crystal, symmetry, method, result
tetragonal Ca₂Pt₄Zn₃Sn, P4̄m2, r²SCAN, DOS near EF (about ±0.4 eV) 0.337 states/eV per atom
monoclinic RuCo₂Ni₂, C2/m, GGA-PBEsol, DOS near EF (about ±0.2 eV) 1.392 states/eV per atom; spin polarisation of the electronic states near the Fermi level -21.96 %; G_VRH 119.7 GPa; E_Hill 308.6 GPa; largest single-site spin moment (m_max) 1.523 μB; Poisson's ratio (Voigt–Reuss–Hill average) 0.290